{"formula": "As2S5", "sg": "Fdd2", "xc": "GGA-PBEsol", "me* [m0]": 0.81}
{"formula": "AlAgSeS", "sg": "I2₁2₁2₁", "xc": "LDA", "me* [m0]": 0.17}
{"formula": "ordered Cd₀.₂₅Zn₀.₇₅O", "sg": "Amm2", "xc": "HLE17", "me* [m0]": 0.28}
{"formula": "GaAgCsFrF₆", "sg": "F4̄3m", "xc": "EV93", "me* [m0]": 0.47}
{"formula": "YIn5O9", "sg": "Cm", "xc": "r²SCAN", "me* [m0]": 0.23}
{"formula": "Rb2InBiI6", "sg": "R3", "xc": "r²SCAN", "me* [m0]": 0.27}
{"formula": "ordered Mg₀.₂Zn₀.₈S", "sg": "R3̄m", "xc": "optB86b-vdW+U", "me* [m0]": 0.23}
{"formula": "Mg2Be4S3Se3", "sg": "P3m1", "xc": "vdW-DF3-opt2", "me* [m0]": 0.63}